Computed values

When a (001)-oriented film of Ti5WRu6 (about 13 Å thick ({110} on the underlying cubic axes), with Rh for the outermost Ru) is calculated with PBEsol, the mean nearest-neighbour (NN) spacing is 2.605 Å, the distance between the outermost atomic planes is 11.04 Å and the shortest interatomic distance between a substituted site and the remainder of the film is 2.524 Å. We ran r2SCAN+rVV10 on LiFeAl2O6 (C2/m) (remark: not the ground state) and found that its magnetic moment is 0.30 μ_B/atom. When the (001) surface of MgHf5Ir6 (Immm) (6.5 Å film) is calculated with PET-OMat-S (machine-learned potential), the surface formation energy is 1.86 J m⁻². We ran HSE06 on L12 Fe3Pt (311) (Pm-3m) (6.6 Å film) and found that its work function Φ is 4.24 eV. We ran r2SCAN+D3(BJ) on a sheet of Hf2Ti2Se7Te (Pm) (1 layer) and found that its density of states within about 0.2 eV of the Fermi energy is 0.200 states/eV per atom. We ran HSE06 on Fe2Pd8Au (100) (C2/m) (13.2 Å film) (remark: doubtful) and found that its spin polarization P close to the Fermi level is -36.26 %. When a (100)-oriented film of Rb2AuCuTe2 (about 8 Å thick (on the ordered crystal's own axes)) is calculated with PBEsol, the ionization energy is 3.52 eV. We ran PBEsol on MnRuCoGa (F-43m) and found that its lowest zone-centre optic mode frequency (negative when imaginary) is 201.2 cm⁻¹.